First-principles data

With ωB97X-D3(BJ), we obtain for a reaction intermediate of Al(C2H5)3 + Al(CH3)3 → Al(C2H5)2(CH3) + Al(C2H5)(CH3)2 (ligand exchange, gas phase) (singlet, with both the old and the new bonds) a Al-C distance (longer bond that the reaction forms) of 2.14 Å and a Al-C Mayer bond order (longer bond that the reaction forms) of 0.53.
With r²SCAN, we obtain for nitrogen on the oxygen site in cubic Sc2O3 (space group Ia-3) (in its lowest form at each charge) (remark: not checked against measurements) a relaxation volume (charge 0) of 2.3 Å³.